Simulation summary

r2SCAN meta-GGA run on rock-salt columbium carbide in Fm-3m finished: 450 nm reflectance = 33 %, 550 nm reflectance = 43 %, 633 nm reflectance = 47 %, 650 nm reflectance = 49 %
r2SCAN meta-GGA run on MoN4Ti3 in Pm-3m finished: 450 nm reflectance = 48 %, 550 nm reflectance = 75 %, 633 nm reflectance = 82 %, 650 nm reflectance = 83 %
r²SCAN+rVV10 run on SeTe in I4/mmm finished: 450 nm reflectance = 90 %, 550 nm reflectance = 90 %, 633 nm reflectance = 90 %, 650 nm reflectance = 90 %
r2SCAN meta-GGA run on In2MgSr in Pnma finished: 450 nm reflectance = 66 %, 550 nm reflectance = 69 %, 633 nm reflectance = 68 %, 650 nm reflectance = 67 %
r2SCAN meta-GGA run on Au2BaGa3 in C2/m finished: 450 nm reflectance = 57 %, 550 nm reflectance = 60 %, 633 nm reflectance = 64 %, 650 nm reflectance = 64 %
r²SCAN+rVV10 run on Ca2SSn in R-3m finished: 450 nm reflectance = 36 %, 550 nm reflectance = 45 %, 633 nm reflectance = 51 %, 650 nm reflectance = 52 %
r2SCAN meta-GGA run on Ce3ClGa4 in I4/mcm finished: 450 nm reflectance = 48 %, 550 nm reflectance = 50 %, 633 nm reflectance = 51 %, 650 nm reflectance = 51 %
r2SCAN meta-GGA run on Ba2PtIn in Amm2 finished: 450 nm reflectance = 39 %, 550 nm reflectance = 47 %, 633 nm reflectance = 47 %, 650 nm reflectance = 45 %
r2SCAN meta-GGA run on Ti3Zn2 in I4/mmm finished: 450 nm reflectance = 49 %, 550 nm reflectance = 56 %, 633 nm reflectance = 57 %, 650 nm reflectance = 57 %
r2SCAN meta-GGA run on AuMg3Sn in Pmma finished: 450 nm reflectance = 76 %, 550 nm reflectance = 74 %, 633 nm reflectance = 72 %, 650 nm reflectance = 71 %
r2SCAN meta-GGA run on CaGa4Pd6 in P-6m2 finished: 450 nm reflectance = 52 %, 550 nm reflectance = 52 %, 633 nm reflectance = 59 %, 650 nm reflectance = 61 %
r2SCAN meta-GGA run on YScNiRh in F-43m finished: 450 nm reflectance = 36 %, 550 nm reflectance = 37 %, 633 nm reflectance = 47 %, 650 nm reflectance = 48 %